formula & symmetry & system & functional & remark & result \\
\hline
alpha-Al2O3 & R-3c & vacancy on Al's site, charge -3, no free-carrier scattering, 1e20 defects/cm³ & r2SCAN + T-matrix and Boltzmann transport & this method missed its lab check on dopants that give free carriers; the defect's scattering is probably a little low; the change in the bonds probably reaches beyond the atoms calculated; a lower structure may have been missed; this charge state may not be the stable one & lattice thermal conductivity at 300 K (perpendicular to c) 29.5 W/(m K); lattice thermal conductivity at 300 K (along c) 30.1 W/(m K) \\
ZnInGaO4 & R3m & P on Zn's site, ordered model, charge +3, no free-carrier scattering, averaged over directions & r2SCAN + T-matrix and Boltzmann transport & this method missed its lab check on dopants that give free carriers; the defect's scattering is probably a little low; the real, disordered material conducts heat much less well & lattice thermal conductivity at 300 K (1e17 defects/cm³) 24.7 W/(m K); lattice thermal conductivity at 300 K (1e18 defects/cm³) 24.5 W/(m K); lattice thermal conductivity at 300 K (1e19 defects/cm³) 22.9 W/(m K); lattice thermal conductivity at 300 K (1e20 defects/cm³) 16.6 W/(m K); lattice thermal conductivity at 300 K (1e21 defects/cm³) 8.49 W/(m K) \\
3C-SiC & F-43m & Ru on C's site, neutral, 1e20 defects/cm³ & PBEsol (partly with r2SCAN force constants) + T-matrix and Boltzmann transport & the same calculation in r2SCAN missed its lab check; may not be converged in the phonon mesh; from a small supercell, whose images affect the defect strongly & lattice thermal conductivity at 300 K (with only the defect's mass change) 191 W/(m K); lattice thermal conductivity at 300 K (with only the defect's force-constant change) 246 W/(m K) \\
C & Fd-3m & Cl on C's site, charge +1, no free-carrier scattering, 1e20 defects/cm³ & HSE06 (partly with r2SCAN force constants) + T-matrix and Boltzmann transport & the same calculation in r2SCAN missed its lab check on dopants that give free carriers; from a small supercell, whose images affect the defect strongly & lattice thermal conductivity at 300 K (free paths limited by boundaries to 20 nm) 57.5 W/(m K); lattice thermal conductivity at 300 K (free paths limited by boundaries to 100 nm) 134 W/(m K); lattice thermal conductivity at 300 K (free paths limited by boundaries to 1000 nm) 237 W/(m K) \\
BN & F-43m & In on B's site, neutral, 1e20 defects/cm³ & HSE06 (partly with r2SCAN force constants) + T-matrix and Boltzmann transport & the same calculation in r2SCAN missed its lab check; from a small supercell, whose images affect the defect strongly & lattice thermal conductivity at 300 K (with only the defect's mass change) 349 W/(m K); lattice thermal conductivity at 300 K (with only the defect's force-constant change) 462 W/(m K) \\
bixbyite indium(III) oxide & No. 206 & Ga-on-In substitution, +2 charge state on the S$_{6}$ indium site, excluding phonon scattering by free carriers & HSE06 (partly with r2SCAN force constants) + T-matrix and Boltzmann transport & the same calculation in r2SCAN missed its lab check on dopants that give free carriers; the defect's scattering is probably a little low; rough, as an atom is too loosely held to be harmonic & lattice thermal conductivity at 300 K (1e17 defects/cm³) 12.7 W/(m K); lattice thermal conductivity at 300 K (1e18 defects/cm³) 12.7 W/(m K); lattice thermal conductivity at 300 K (1e19 defects/cm³) 12.1 W/(m K); lattice thermal conductivity at 300 K (1e20 defects/cm³) 9.14 W/(m K) \\
hexagonal gallium nitride & - & K-on-Ga substitution, direction-averaged, q = -2, n$_{def}$ = 1e20 cm⁻³, carrier-phonon scattering not included & r2SCAN + T-matrix and Boltzmann transport & this method missed its lab check on dopants that give free carriers; the defect's scattering is probably a little low & lattice thermal conductivity at 300 K (with only the defect's force-constant change) 87.0 W/(m K) \\
zinc-blende aluminum phosphide & No. 216 & Sn-on-P substitution, 1E20 defects/cc, defect charge -1, free-carrier scattering off & r2SCAN + T-matrix and Boltzmann transport & this method missed its lab check on dopants that give free carriers & lattice thermal conductivity at 300 K (with only the defect's mass change) 47.7 W/(m K) \\
argutite (germania) & - & Ga-on-Ge substitution, direction-averaged, q = -1, n$_{def}$ = 1e20 cm⁻³, carrier-phonon scattering not included & r2SCAN + T-matrix and Boltzmann transport & this method missed its lab check on dopants that give free carriers; the defect's scattering is probably a little low & lattice thermal conductivity at 300 K (free paths limited by boundaries to 20 nm) 14.8 W/(m K); lattice thermal conductivity at 300 K (free paths limited by boundaries to 100 nm) 27.2 W/(m K); lattice thermal conductivity at 300 K (free paths limited by boundaries to 1000 nm) 42.0 W/(m K) \\
cubic boron arsenide & No. 216 & vacant B lattice site, 1E20 defects/cc, defect charge -3, free-carrier scattering off & PBEsol (partly with r2SCAN force constants) + T-matrix and Boltzmann transport & the same calculation in r2SCAN missed its lab check on dopants that give free carriers; from a small supercell, whose images affect the defect strongly; a lower structure may have been missed; this charge state may not be the stable one & lattice thermal conductivity at 300 K (free paths limited by boundaries to 20 nm) 15.6 W/(m K); lattice thermal conductivity at 300 K (free paths limited by boundaries to 100 nm) 34.0 W/(m K); lattice thermal conductivity at 300 K (free paths limited by boundaries to 1000 nm) 57.7 W/(m K) \\
wurtzite aluminum nitride & No. 186 & interstitial Zn, direction-averaged, defect charge +2, carrier-phonon scattering not included & HSE06 (partly with r2SCAN force constants) + T-matrix and Boltzmann transport & the same calculation in r2SCAN missed its lab check on dopants that give free carriers; the defect's scattering is probably a little low & lattice thermal conductivity at 300 K (1e17 defects/cm³) 339 W/(m K); lattice thermal conductivity at 300 K (1e18 defects/cm³) 326 W/(m K); lattice thermal conductivity at 300 K (1e19 defects/cm³) 259 W/(m K); lattice thermal conductivity at 300 K (1e20 defects/cm³) 120 W/(m K); lattice thermal conductivity at 300 K (1e21 defects/cm³) 38.4 W/(m K) \\
cubic indium phosphide & No. 216 & Mg-on-In substitution, 1E20 defects/cc, defect charge -1, free-carrier scattering off & r2SCAN + T-matrix and Boltzmann transport & this method missed its lab check on dopants that give free carriers; the defect's scattering is probably a little low; the change in the bonds probably reaches beyond the atoms calculated & lattice thermal conductivity at 300 K (free paths limited by boundaries to 20 nm) 3.95 W/(m K); lattice thermal conductivity at 300 K (free paths limited by boundaries to 100 nm) 9.01 W/(m K); lattice thermal conductivity at 300 K (free paths limited by boundaries to 1000 nm) 19.3 W/(m K) \\